Simulation summary

According to PBEsol, the band of the rock of BH2 bonded to two Si (mixed with the twist of BH2 bonded to two Si; one mode per cell) at the reacting site after the step B2H6(g) → BH3* + BH3(g) (at the two atoms of one dimer (bare Si and bare Si)) on (2×1) Si(001) with H termination everywhere else (in-plane cell area of 2.4 nm²) (remark: the product may have lower forms) has a harmonic wavenumber of 549 1/cm.

According to r2SCAN, wurtzite AlN with Mg on 16.7% of the cation sites and Zr on 16.7% of the cation sites (stress-free, one quasi-random Al32Mg8Zr8N48 cell) has a low-frequency dielectric constant for E ⊥ c, clamped cell of 9.47 and a c-axis static dielectric constant, strain-clamped of 12.78.

According to r²SCAN-D4//PBE0-D3(BJ), the gas-phase reaction BH2(SiH3) → BH + SiH4 (remark: not checked against measurements; the program warned about an electronic state) has a 298 K reaction enthalpy of 345.1 kJ/mol.

According to HSE06 on r²SCAN geometries, an O atom (bonded to 1 Ga and 2 Zn at 1.81 to 1.95 Å) in amorphous InGaZnO4 of low density (5.53 g/cm³) (defect-free, quenched sample 6) (remark: such values missed their lab check; a learned potential made the glass) has a ¹⁷O quadrupole coupling constant (C_Q) of 4.45 MHz.

According to rev-vdW-DF2 on r²SCAN+rVV10 geometries, one O atom on free-standing monolayer h-BN with a single N vacancy (the relaxed defect's two sides differ, and one is called the upper, at the transition state for passing through) has a net spin magnetisation of 1 μ_B.

According to PBEsol, wurtzite-type AlN with magnesium substituted on 16.7% and tantalum on 8.33% of the cation sites ((0001) film, -3% biaxial strain, one Al36Mg8Ta4N48 SQS, single-domain) (remark: the same calculation in r2SCAN+rVV10 missed its lab check) has a d33,eff of a clamped film along the film normal of 3.48 pm/V.

According to CCSD(T)//ωB97X-D3(BJ), gaseous RuCpCl (name: chloro(cyclopentadienyl)ruthenium) (remark: not checked against measurements) has a vertical ionization energy of 8.03 eV, an adiabatic IP of 7.86 eV and a vertical electron affinity (VEA) of 0.52 eV.

At the r²SCAN+rVV10 level, the etch step (*O)3SiCl + HCl(g) → (*O)2SiCl2 + *OH (HCl breaking the Si-O back bond) on α-cristobalite SiO2(101) surface with 4.9 single silanols/nm² (simulation cell of 1.63 nm²) (remark: charges from the smooth valence density) shows an atoms-in-molecules charge on the reacting oxygen atom in the transition structure of -1.52 e, an atoms-in-molecules charge on the reacting silicon atom in the transition structure of 3.09 e, an atoms-in-molecules charge on the reacting chlorine atom in the transition structure of -0.73 e and an atoms-in-molecules charge on the reacting hydrogen atom in the transition structure of 0.67 e.

At the r2SCAN level, Fe on Ga's site at the antiphase boundary on (110) in GaAs (F-43m) (after sliding sideways from the ideal structure, charge 0) (remark: an electronic state is unsure; a structure wasn't relaxed in its final electronic state) shows a local magnetic moment on Fe in the site adjacent to the fault plane of 3.10 μ_B and a magnetic moment of the iron atom at a site remote from the fault plane of 3.65 μ_B.

At the HSE06 (relaxed in HSE06) level, one added water molecule (whole or as two hydroxyls) in amorphous In-Zn oxide (In:Zn = 2:1) (at a site beside a void where it rests at charge 0 as two hydroxyls, with O bonded to In at 2.19 Å, In at 2.22 Å, In at 2.29 Å, and O bonded to In at 2.14 Å, In at 2.22 Å, In at 2.50 Å) (remark: a learned potential made the glass; not checked against measurements, and a related check on crystals missed; one site in one model) shows a relative energy of the two-OH form (intact molecule taken as zero) of -0.32 eV.

At the r²SCAN-D4/SMD//B3LYP-D4 level, the aqueous cleavage of the Si-N bond of Si(NHSiH3)2(OH)-NHSiH3 (a cluster model of silicon nitride) by HF2⁻ (3 further explicit waters, etchant at 1 mol/L, associative path) (remark: this method missed its lab check) shows a Gibbs free energy of the reactant complex relative to the separated reactants at 25 °C of 13.8 kJ/mol, a ΔG_TS1 relative to the sum of the isolated reactants (Si–F bond making, T = 25 °C) of 47.2 kJ/mol, a free energy of intermediate 1 (adduct) at 25 °C with respect to the separated reactants of 19.7 kJ/mol, a Gibbs energy ΔG at 25 °C of transition state 2 (2 hydrogen transfers) referenced to infinitely separated reactants of 30.6 kJ/mol, a Gibbs energy ΔG of the 2nd intermediate (addition complex) relative to the infinitely separated reactants at 25 °C of -8.2 kJ/mol and a free energy of the third transition state (Si-N bond breaking) with respect to the isolated reactants at 25 °C of -1.0 kJ/mol.

According to HSE06, Cr incorporated on the Ga sublattice in beta-gallium(III) oxide (No. 12) (charge +1, spin 1, on the Ga site with 6 O at a mean 2.00 Å, about Cs symmetry, nucleus: Ga with 4 O at 1.83 to 1.89 Å, 3.44 Å from the atom with the most spin, mean of 2 alike) has a ⁶⁹Ga nuclear quadrupole coupling eQV_zz/h of 19.2 MHz, an electric field gradient asymmetry parameter of 0.41, a N↑ − N↓ in the atom's Voronoi cell of 0.001 electrons and a site-projected net spin of p character (PAW sphere) of 0.001 electrons.

According to HSE06 (partly with r²SCAN force constants) + T-matrix and Boltzmann transport, Zn on Al's site in AlSb (F-43m) (charge -1, no free-carrier scattering, 1e20 defects/cm³) (remark: the same calculation in r2SCAN missed its lab check on dopants that give free carriers; the defect's scattering is probably a little low) has a phonon thermal conductivity at 300 K with defect-induced force-constant changes but no mass difference of 54.6 W/m-K.

At the transition-state theory on optB88-vdW//r²SCAN+rVV10 level, the reaction [C2H5S]* + HfCl4 → Cl* + [C2H5S]HfCl3 at a full inhibitor layer of ethanethiol (bound by EtSH → C2H5S* + ½ H2; 6.3 per nm²) on bare ruthenium(0001) (A = 1.57 nm², P = 10 Pa) (remark: not checked against measurements; from a constrained structure, not a true saddle; with estimated vibrations) shows a kB T² d ln k/dT for the reaction from the adsorbed state at 250 °C of 1.69 eV, a lg(k/s⁻¹) for the reaction starting from the adsorbed state, 250 °C of -4.2 and a log10 of the reaction probability per impingement at T = 250 °C of -17.7.

According to HSE06, Cd on C's site in C (Fd-3m) (in its lowest form at each charge) (remark: it may have changed its form) has an ε(+1/0) − E_VBM for the lowest-energy orientation under [110] uniaxial stress at +1% strain of 1.437 eV.

At the rev-vdW-DF2 level, W(CO)6(ads) on clean Ir(111) (associative (non-dissociative) adsorption at 0.98 nm⁻²) (remark: the same calculation in r2SCAN+rVV10 missed its lab check; at best metastable, as a reacted form is lower in r2SCAN+rVV10) shows an electronic adsorption energy ΔE_ads, exothermic negative of -1.52 eV.

At the r2SCAN level, an In atom (bonded to 6 O; to 5 O without the defect; 3.44 Å from the defect) at interstitial H (charge -1; as a hydroxyl; nearest metals Zn at 2.3 Å, Zn at 2.3 Å, Zn at 2.5 Å, In at 2.6 Å and Ga at 2.7 Å) in amorphous oxide with a metal composition of In:Ga:Zn = 5:1:6 (remark: such values missed their lab check, which had only other elements; a learned potential made the glass; it may ionize in a larger cell; metals trap two of the electrons, and in HSE06 such forms are almost never as stable as charge +1; includes a lasting rearrangement of the glass) shows a QCC C_Q for In-115 of -302 MHz and a quadrupolar asymmetry parameter ηQ of 0.35.

At the CCSD(T)//ωB97X-D3(BJ) level, gaseous SiH2(NHtBu) (name: (tert-butylamido)dihydridosilicon) (remark: not checked against measurements) shows a vertical ionization energy of 7.01 eV, an adiabatic IP of 6.18 eV, a vertical electron affinity (VEA) of 0.35 eV, an adiabatic electron affinity EA_ad of 1.13 eV and a first VDE of the corresponding monoanion of 1.84 eV.

At the LDA on r²SCAN+rVV10 geometries level, an unsupported (111) nanosheet comprising 5 cationic layers of m-ZrO2 (P21/c) (with 4 adsorbed HF per face in a 49 Å² surface unit cell) (remark: not checked against measurements) shows a surface energy (mean of both faces, relative to the crystal and free HF at 0 K) of -1.08 J/m², an energy with respect to the bulk monoclinic (P21/c) phase and isolated HF at 0 K of -333.3 meV per cation and an adsorption energy per HF relative to the bare film (negative if favorable) of -2.004 eV.

According to HSE06 at r²SCAN's lattice, interstitial H in wurtzite BeO (P63mc) (charge -1, C3v symmetry, local vibrational mode: the highest of 2, 2-fold degenerate) has a harmonic wavenumber of 2064 1/cm.

At the PBEsol level, the band of the Si-O stretch of O bonded to Si and two Zn (one mode per cell) at the reacting site after the step O-H* + SiMe3(NMe2) → O-SiMe3* + HNMe2 on (0001) facet of hexagonal wurtzite ZnO hydroxylated to 5.6 bridging OH sites per nm² (in-plane cell area of 1.1 nm²) (remark: such values missed their lab check in r2SCAN+rVV10; the slab has an unscreened polarization field; the product may have lower forms) shows a harmonic wavenumber of 911 1/cm.

According to RPBE, a single Ru adatom on two layers of pseudomorphic Pd on Mo(110) (remark: the same calculation in r2SCAN+rVV10 missed its lab check on metal adatoms; the adatom is metastable, as it's lower once it enters or rearranges the surface; the adatom is partly embedded, or the surface buckles under it; probably depends on the cell's size; the added element's arrangement is assumed) has a ΔE_ads from the free atom (negative = exothermic) of -3.725 eV.

At the r²SCAN on r²SCAN+rVV10 geometries level, one triplet O2 molecule in hydrogenated silicon nitride glass (SiN:H, H atomic fraction 20%) represented by Si44N62H26 (at the bottleneck of one cell, in a ring of 8 Si and 8 N atoms, centered 1.37 Å from the nearest atom of the unperturbed glass, shortest contact O–H 1.90 Å) (remark: not checked against measurements; the glass is a bond-switching model; the search can miss sites where the gas takes an electron or reacts; for the intact gas, which may also react with the glass) shows a permeation energy barrier ΔE_perm (top of the easiest pathway through the glass, with the free gas as zero) of 1.82 eV and an overall diffusion barrier along the optimal minimum-energy path (MEP) through the glass, referenced to the lowest-energy site of 1.61 eV.

According to r2SCAN, O vacancy with added Cl near the amorphous SiO2/amorphous InGaZnO4 interface (0.7 Å deep in a-InGaZnO4, measured from interface 2) (remark: one site in one model; a lower structure may be missing; not checked against measurements) has a defect passivation energy, Cl2 molecule reference, mid-gap Fermi level of amorphous InGaZnO4 (negative = energy released) of -0.28 eV and a ΔE of the reaction defect + HCl → passivated defect + 1/2 H2 at EF = midgap of amorphous InGaZnO4 (ΔE < 0 exothermic) of 0.69 eV.

According to rev-vdW-DF2, Si on 1L 1T-HfS2 (one adsorbed atom) (remark: not checked against measurements) has a ΔE_ads from the free atom (negative = exothermic) of -2.721 eV.

According to optB86b-vdW, an antiparallel bilayer of GaSe-type AlTe on InSe sliding from AbbA BaaB to AbbA CbbC stacking (stacking notation starts at the bottom, capitals mark anions, common in-plane lattice imposed on the layers) (remark: not checked against measurements) has a lattice const. of 4.053 Å, a Δ(V_vac,top − V_vac,bottom) of 21.2 mV and a switchable vertical polarization in 2D (half the absolute difference in areal dipole density between the two states) of 0.094 pC/m.

According to r²SCAN+rVV10//rev-vdW-DF2, TiBr4* → TiBr3* + Br* on the Si-terminated C54-TiSi2(111) surface (remark: the same calculation in rev-vdW-DF2 missed its lab check) has a forward activation barrier from the adsorbed reactant of 0.26 eV and a saddle-point energy with respect to the gaseous reactant of -0.71 eV.

At the HSE06 ΔSCF on r²SCAN geometries level, an O atom (neighbours Zn at 2.02 Å (which has 4 O), Zn at 2.04 Å (4 O), Zn at 2.05 Å (4 O), In at 2.20 Å (5 O); 2.07 Å from the defect) at an O vacancy (charge +2; the missing O was bonded to 1 In and 3 Zn; nearest metals Zn at 1.9 Å, In at 2.6 Å, Zn at 2.7 Å, Zn at 2.7 Å and Zn at 3.1 Å) in non-crystalline In-Zn oxide of metal composition In:Zn = 1:3 (remark: not checked against measurements; a learned potential made the glass; without the cell's charged background, about 0.2 eV higher per unit of positive charge) shows a XPS chemical shift ΔEb of the O 1s level relative to its mean in the defect-free film of 0.63 eV.

At the LAK on r²SCAN geometries level, an In atom (bonded to 6 O; 3.91 Å from the defect) at interstitial H (charge -1; as H on metal; nearest metals In at 1.8 Å, Zn at 1.9 Å, Ga at 2.7 Å, In at 2.9 Å and In at 3.3 Å) in amorphous oxide with a metal composition of In:Ga:Zn = 3:1:1 (remark: such values missed their lab check, which had only other elements; a learned potential made the glass; usually not the lowest form at this charge) shows a QCC C_Q for In-115 of 291 MHz.

According to HSE06, one extra H2O molecule (intact or dissociated into two OH groups) in amorphous In-Ga-Zn-O (In:Ga:Zn = 10:1:1) (remark: a learned potential made the glass; not checked against measurements, and a related check on crystals missed) has a standard deviation over sites beside voids of the energy as two hydroxyls less that as the whole molecule of 0.37 eV.

According to r²SCAN+rVV10, the etch step HCl(g) → Cl (on 1 Ru) + H (on 1 O) (HCl splitting its H-Cl bond, starting over Ru and O) on clean RuO2(110) surface (surface area of 1.18 nm² per cell) (remark: not checked against measurements; r2SCAN+rVV10's magnetism here may be an artefact) has a reaction energy from the separated reactants to the product of -2.20 eV.

According to r²SCAN + T-matrix and Boltzmann transport, As incorporated on the B sublattice in zinc-blende boron phosphide (No. 216) (defect charge +1, spin moment 1 μB, 1×10²⁰ defects per cm³, phonon-electron scattering not included) (remark: this method missed its lab check on dopants that give free carriers; leaves out scattering by the defect's spin or reorientation) has a loss of lattice thermal conductivity (LTC) at 300 K of 69 % and an increase in thermal resistivity at 300 K of 4.7 m K/kW.